| Crystal | Case | Method | Remark | +1/0 trap level above the valence band edge of 4H-SiC [eV] | 0/-1 trap level above the valence band edge of 4H-SiC [eV] |
|---|---|---|---|---|---|
| a Si vacancy near the interface of SiO2 on the polar faces of 4H-SiC | 6.4 Å into the 4H-SiC from interface 2, the C face, (000-1), of 4H-SiC against SiO2, at a site bonded to 4 C | TASK | one site in one model; a metastable level in HSE06; the defect moves or rebonds away from this site; a broken-symmetry spin state; the same calculation in HSE06 missed its lab check | 1.93 | 0.85 |